crystal & space group & case & functional & remark & ionization potential [eV] \\
\hline
In₃SeF₇ & - & 2D sheet & LDA & doubtful & 7.7 \\
orthorhombic BaMgS₂ & #59 & (010) surface, d_slab = 12.5 Å & WC & - & 4.6 \\
tetragonal NaAlSe₂ & #122 & (110) surface, d_slab = 11.7 Å & MVS & - & 6.1 \\
monoclinic KAuS₃ & #15 & (001) surface, d_slab = 10.3 Å & r2SCAN+D3(BJ)-ATM & - & 5.1 \\
orthorhombic Zn₃S₂Te & #44 & (100) surface, d_slab = 9.9 Å & HSE06 & - & 6.3 \\
Zn6Se5Te & P31m & (10-10) surface, 6.0 Å film & PBEsol & - & 5.8 \\
monoclinic AcHO₂ & #11 & (100) surface, d_slab = 4.3 Å & HSE06 & - & 5.4 \\
monoclinic Sb₆STe₈ & #8 & 2D sheet, number of layers: 2 & rVV10 & doubtful & 5.3 \\
Hg2SiS4 & I-42m & (100) surface, 8.7 Å film & HSEsol & - & 6.9 \\
monoclinic Cs₂TiF₄Cl₂ & #12 & (010) surface, d_slab = 6.9 Å & PBEsol & - & 7.0 \\
Mo₃S₅Te & - & 2D sheet & HSEsol & doubtful & 5.7 \\
monoclinic Cs₂ZrCl₄Br₂ & #12 & (100) surface, d_slab = 12.8 Å & r2SCAN & - & 6.4 \\
hexagonal SrCuP & #187 & (11-20) surface, d_slab = 6.1 Å & HSE06 & - & 3.8 \\
tetragonal Cs₂PbF₂Cl₂ & #139 & (100) surface, d_slab = 9.7 Å & PBEsol & - & 5.4 \\
Sb₂AsS₂ & - & 2D sheet & PBEsol & - & 4.3 \\
orthorhombic MgH₂OCl₂ & #62 & (001) surface, d_slab = 16.9 Å & HSE06 & - & 6.6 \\
orthorhombic Fr₂TeS₂ & #36 & (110) surface, d_slab = 19.2 Å & PBEsol & - & 3.6 \\
BaAgSbSe3 & P21/m & (010) surface, 4.2 Å film & r2SCAN & - & 4.7 \\
hexagonal Li₂S & #194 & (11-20) surface, d_slab = 3.9 Å & PBEsol & - & 4.6 \\
triclinic CdGe₂O₅ & #2 & (010) surface, d_slab = 9.9 Å & rVV10 & - & 6.8 \\
YBiO3 & R-3 & (0001) surface, 9.8 Å film & PBEsol & - & 6.2 \\
alpha-quartz GeO2 & P3121 & (10-11) surface, 3.4 Å film & HSE06 & - & 7.9 \\
rhombohedral PbSnO₃ & #148 & (11-20) surface, d_slab = 5.5 Å & r2SCAN & - & 6.5 \\
trigonal KLi₂LuSb₂ & #164 & (11-20) surface, d_slab = 9.2 Å & r2SCAN & - & 3.5 \\
monoclinic TiSn₂Pt₂Se₁₀ & #12 & 2D sheet, number of layers: 2 & rev-vdW-DF2 & - & 5.6 \\
orthorhombic KGeNO & #29 & (100) surface, d_slab = 14.4 Å & GAM & - & 4.5 \\
monoclinic In₂Ga₂BAs₅ & #8 & (010) surface, d_slab = 4.0 Å & HSEsol & - & 5.7 \\
trigonal Ga₃Al₂SbN₃As₃ & #157 & (10-10) surface, d_slab = 10.3 Å & PBEsol & - & 4.4 \\
orthorhombic ScTaCo₂Bi₂ & #31 & (110) surface, d_slab = 7.7 Å & SG4 & - & 3.7 \\
rhombohedral Sn₃S₄Se₂ & #146 & 2D sheet, 1 layer thick & HSE06+D3 & doubtful & 6.9 \\
Pb2SnS3 & Pmmn & (100) surface, 12.4 Å film & PBEsol & - & 4.3 \\
tetragonal ordered In₀.₅Al₀.₅P & #122 & (110) surface, d_slab = 8.0 Å & N12 & - & 5.4 \\